Calculated properties

When monoclinic CoNi2Cu2 in C2 is calculated with PBEsol, the net magnetic moment is 0.50 μB/atom.

When the hexagonal Mg2MnNi3 (10-10) surface in P6_3/mmc (12.7 Å slab) is calculated with r2SCAN, the net magnetic moment is 0.74 μB/atom.

We ran HSEsol on a (001) film of MnO2 (about 10 Å thick) (remark: not the ground state) and found that its net magnetic moment is 1.00 μB/atom.

We ran PBEsol on cubic Rb2ReBr6 in Fm-3m (remark: not the ground state) and found that its net magnetic moment is 0.33 μB/atom.

We ran PBEsol on a (100) film of RhCo2Pt (around 7 angstroms thick, outermost cobalt swapped out for nickel) and found that its net magnetic moment is 0.85 μB/atom.

When a sheet of trigonal NiRe2O8 in P-3m1 (thickness of 2 layers) is calculated with rMS-RPBEl, the net magnetic moment is 0.18 μB/atom.

We ran r2SCAN on the (11-20) surface of MnFe3Ni in R3m (8.5 Å film) and found that its net magnetic moment is 2.46 μB/atom.

We ran HSE06 on tetragonal ScMnSi in P4/nmm and found that its net magnetic moment is 1.29 μB/atom.

We ran HSE06 on U2OsAl3 in P63/mmc and found that its net magnetic moment is 0.94 μB/atom.

When a sheet of triclinic MnS5F in P1 (1L) is calculated with r2SCAN+rVV10, the net magnetic moment is 0.54 μB/atom.

We ran LDA on the beta-USi2 (11-20) surface (6.0 Å slab) and found that its net magnetic moment is 0.62 μB/atom.

We ran vdW-DF-C09 on a (001) film of Ru2Co3 (slab thickness ca. 13 Å, Miller indices {110} in the underlying cubic lattice, Cu substitution at the outermost Ru positions) and found that its net magnetic moment is 0.86 μB/atom.